Computed values

When LaMg4Rh (space group Pmma) is calculated with r²SCAN, the bare intraband plasma frequency ħω_p is 3.50 eV, the smallest eigenvalue of the unscreened plasma frequency tensor is 2.66 eV, the energy of the lowest plasmon mode is 10.91 eV, the plasmonic quality factor −ε1/ε2 at 633 nm is 0.67, the solar-weighted absorptance of an optically thick sample is 35 % and the T_vis of a 10 nm film is 34 %.
When Ca2Au3Si (space group Pmm2) is calculated with r²SCAN, the bare intraband plasma frequency ħω_p is 5.06 eV, the smallest eigenvalue of the unscreened plasma frequency tensor is 4.76 eV, the energy of the lowest plasmon mode is 11.01 eV, the plasmonic quality factor −ε1/ε2 at 633 nm is 0.28, the solar-weighted absorptance of an optically thick sample is 38 % and the T_vis of a 10 nm film is 35 %.
We ran r²SCAN on LaRu2B2 (space group Fddd) and found that its bare intraband plasma frequency ħω_p is 2.78 eV, its smallest eigenvalue of the unscreened plasma frequency tensor is 2.13 eV, its energy of the lowest plasmon mode is 12.16 eV, its solar-weighted absorptance of an optically thick sample is 49 %, its T_vis of a 10 nm film is 22 % and its hyperbolic spectral bandwidth Δ(ħω) is 0.00 eV.
When CaPtAl5 (space group P4/mmm) is calculated with r²SCAN, the bare intraband plasma frequency ħω_p is 5.06 eV, the smallest eigenvalue of the unscreened plasma frequency tensor is 3.91 eV, the energy of the lowest plasmon mode is 15.28 eV, the plasmonic quality factor −ε1/ε2 at 633 nm is 0.16, the solar-weighted absorptance of an optically thick sample is 40 % and the T_vis of a 10 nm film is 20 %.
When MgAu6Zn2 (space group P-3m1) is calculated with r²SCAN, the bare intraband plasma frequency ħω_p is 8.02 eV, the smallest eigenvalue of the unscreened plasma frequency tensor is 7.54 eV, the plasmonic quality factor −ε1/ε2 at 633 nm is 2.6, the solar-weighted absorptance of an optically thick sample is 17 %, the T_vis of a 10 nm film is 40 % and the hyperbolic spectral bandwidth Δ(ħω) is 0.00 eV.
When Ba4AgZr3O12 (space group Im-3m) is calculated with r²SCAN, the bare intraband plasma frequency ħω_p is 2.41 eV, the energy of the lowest plasmon mode is 1.18 eV, the width of the transparent region above the plasmon frequency is 0.27 eV, the solar-weighted absorptance of an optically thick sample is 75 %, the T_vis of a 10 nm film is 85 % and the average interband ε₂ between 800 and 2500 nm is 3.1.
We ran r²SCAN on La2AgZn (space group Fm-3m) and found that its bare intraband plasma frequency ħω_p is 4.36 eV, its energy of the lowest plasmon mode is 4.79 eV, its width of the transparent region above the plasmon frequency is 0.00 eV, its plasmonic quality factor −ε1/ε2 at 633 nm is 0.27, its solar-weighted absorptance of an optically thick sample is 40 % and its T_vis of a 10 nm film is 27 %.
We ran r²SCAN on YSc2AlN (space group P4/mmm) and found that its bare intraband plasma frequency ħω_p is 3.06 eV, its smallest eigenvalue of the unscreened plasma frequency tensor is 2.97 eV, its energy of the lowest plasmon mode is 0.67 eV, its interband transition threshold is 0.82 eV, its width of the transparent region above the plasmon frequency is 0.16 eV and its solar-weighted absorptance of an optically thick sample is 52 %.
We ran r²SCAN on LiNb2B6 (space group P6/mmm) and found that its bare intraband plasma frequency ħω_p is 4.84 eV, its smallest eigenvalue of the unscreened plasma frequency tensor is 3.98 eV, its energy of the lowest plasmon mode is 22.97 eV, its solar-weighted absorptance of an optically thick sample is 43 %, its T_vis of a 10 nm film is 23 % and its hyperbolic spectral bandwidth Δ(ħω) is 0.00 eV.
We ran r²SCAN on Zr9Mo4P (space group P6_3/mmc) and found that its bare intraband plasma frequency ħω_p is 1.84 eV, its smallest eigenvalue of the unscreened plasma frequency tensor is 1.50 eV, its energy of the lowest plasmon mode is 18.14 eV, its solar-weighted absorptance of an optically thick sample is 39 %, its T_vis of a 10 nm film is 16 % and its hyperbolic spectral bandwidth Δ(ħω) is 0.00 eV.
When Y2Se5 (space group Cmcm) is calculated with r2SCAN+rVV10, the bare intraband plasma frequency ħω_p is 6.24 eV, the smallest eigenvalue of the unscreened plasma frequency tensor is 0.07 eV, the energy of the lowest plasmon mode is 2.75 eV, the width of the transparent region above the plasmon frequency is 0.00 eV, the plasmonic quality factor −ε1/ε2 at 633 nm is 1.8 and the solar-weighted absorptance of an optically thick sample is 40 %.
When La2Pd4ZnSn3 (space group P-4m2) is calculated with r²SCAN, the bare intraband plasma frequency ħω_p is 3.95 eV, the smallest eigenvalue of the unscreened plasma frequency tensor is 3.39 eV, the energy of the lowest plasmon mode is 11.45 eV, the plasmonic quality factor −ε1/ε2 at 633 nm is 0.25, the solar-weighted absorptance of an optically thick sample is 41 % and the T_vis of a 10 nm film is 37 %.
We ran r²SCAN on Ca3Mg2Cu7 (space group R-3m) and found that its bare intraband plasma frequency ħω_p is 5.08 eV, its smallest eigenvalue of the unscreened plasma frequency tensor is 4.56 eV, its energy of the lowest plasmon mode is 9.97 eV, its plasmonic quality factor −ε1/ε2 at 633 nm is 1.7, its solar-weighted absorptance of an optically thick sample is 22 % and its T_vis of a 10 nm film is 48 %.
When AgZnGa2 (space group Pmna) is calculated with r²SCAN, the bare intraband plasma frequency ħω_p is 7.93 eV, the smallest eigenvalue of the unscreened plasma frequency tensor is 7.42 eV, the energy of the lowest plasmon mode is 12.14 eV, the plasmonic quality factor −ε1/ε2 at 633 nm is 1.1, the solar-weighted absorptance of an optically thick sample is 20 % and the T_vis of a 10 nm film is 12 %.
When Ba2GaAl4Ge3 (space group P-4m2) is calculated with r²SCAN, the bare intraband plasma frequency ħω_p is 5.00 eV, the smallest eigenvalue of the unscreened plasma frequency tensor is 1.38 eV, the energy of the lowest plasmon mode is 12.58 eV, the solar-weighted absorptance of an optically thick sample is 40 %, the T_vis of a 10 nm film is 19 % and the hyperbolic spectral bandwidth Δ(ħω) is 0.23 eV.
When Ta5Cu (space group C2/m) is calculated with r²SCAN, the bare intraband plasma frequency ħω_p is 4.77 eV, the smallest eigenvalue of the unscreened plasma frequency tensor is 3.56 eV, the energy of the lowest plasmon mode is 21.04 eV, the plasmonic quality factor −ε1/ε2 at 633 nm is 0.31, the solar-weighted absorptance of an optically thick sample is 35 % and the T_vis of a 10 nm film is 19 %.
When Zr3Co2Zn3 (space group P-62m) is calculated with r²SCAN, the bare intraband plasma frequency ħω_p is 3.10 eV, the smallest eigenvalue of the unscreened plasma frequency tensor is 2.84 eV, the energy of the lowest plasmon mode is 15.25 eV, the solar-weighted absorptance of an optically thick sample is 40 %, the T_vis of a 10 nm film is 19 % and the hyperbolic spectral bandwidth Δ(ħω) is 0.00 eV.
We ran r²SCAN on YTi2Pt9 (space group P4/mmm) and found that its bare intraband plasma frequency ħω_p is 2.94 eV, its smallest eigenvalue of the unscreened plasma frequency tensor is 2.70 eV, its energy of the lowest plasmon mode is 21.47 eV, its solar-weighted absorptance of an optically thick sample is 40 %, its T_vis of a 10 nm film is 9 % and its hyperbolic spectral bandwidth Δ(ħω) is 0.00 eV.
When TiNbSe4 (space group C2/m) is calculated with r2SCAN+rVV10, the bare intraband plasma frequency ħω_p is 3.38 eV, the smallest eigenvalue of the unscreened plasma frequency tensor is 1.31 eV, the energy of the lowest plasmon mode is 20.32 eV, the solar-weighted absorptance of an optically thick sample is 58 %, the T_vis of a 10 nm film is 59 % and the hyperbolic spectral bandwidth Δ(ħω) is 0.31 eV.
We ran r²SCAN on Ti3Ir2Au3 (space group P-62m) and found that its bare intraband plasma frequency ħω_p is 2.84 eV, its smallest eigenvalue of the unscreened plasma frequency tensor is 2.49 eV, its energy of the lowest plasmon mode is 11.69 eV, its solar-weighted absorptance of an optically thick sample is 43 %, its T_vis of a 10 nm film is 19 % and its hyperbolic spectral bandwidth Δ(ħω) is 0.00 eV.
When SrAg2Zn9 (space group R-3m) is calculated with r²SCAN, the bare intraband plasma frequency ħω_p is 3.91 eV, the smallest eigenvalue of the unscreened plasma frequency tensor is 3.49 eV, the energy of the lowest plasmon mode is 11.36 eV, the plasmonic quality factor −ε1/ε2 at 633 nm is 0.24, the solar-weighted absorptance of an optically thick sample is 32 % and the T_vis of a 10 nm film is 14 %.
When antiperovskite Co3PdN is calculated with r²SCAN, the bare intraband plasma frequency ħω_p is 2.88 eV, the solar-weighted absorptance of an optically thick sample is 45 %, the T_vis of a 10 nm film is 19 % and the average interband ε₂ between 800 and 2500 nm is 28.
We ran r²SCAN on L10 PdCd and found that its bare intraband plasma frequency ħω_p is 7.18 eV, its smallest eigenvalue of the unscreened plasma frequency tensor is 6.33 eV, its plasmonic quality factor −ε1/ε2 at 633 nm is 0.63, its solar-weighted absorptance of an optically thick sample is 32 %, its T_vis of a 10 nm film is 39 % and its hyperbolic spectral bandwidth Δ(ħω) is 0.00 eV.
When SrAu2Zn5 (space group Immm) is calculated with r²SCAN, the bare intraband plasma frequency ħω_p is 6.04 eV, the smallest eigenvalue of the unscreened plasma frequency tensor is 5.47 eV, the energy of the lowest plasmon mode is 8.29 eV, the plasmonic quality factor −ε1/ε2 at 633 nm is 0.94, the solar-weighted absorptance of an optically thick sample is 24 % and the T_vis of a 10 nm film is 22 %.